tetragonal Fe₆GaGe in P4/mmm, no. 123, biaxially strained by +3% in the (001) plane, cell otherwise fixed
functional: GGA-PBEsol
net spin moment: 1.69 μ_B/atom

monoclinic Cl₂HgO₂Pb₂ in C2/m, no. 12, -1.2% (010) biaxial strain
functional: r2SCAN+rVV10
median photon energy hν for optical transitions: 6.661 eV
strain energy: 1.207 meV/atom
avg. in-plane stress (+ = tension): -0.620 GPa

tetragonal La₂MnNi₃Si₄ in P4̄m2, no. 115, with the lattice vectors of La₂Ni₃MnGe₄
functional: PET-OMat-S (machine-learned potential)
elastic modulus C44: 67.43 GPa
ν_H: 0.253
longitudinal wave speed c_L in a polycrystal: 4.928 km s⁻¹
polycrystalline transverse sound velocity: 2.832 km s⁻¹
Debye temperature derived from elastic moduli: 359.1 K

RbInHf2O6 in P4/mmm
functional: HSE06 hybrid DFT
computed VBM–CBM gap: 3.02 eV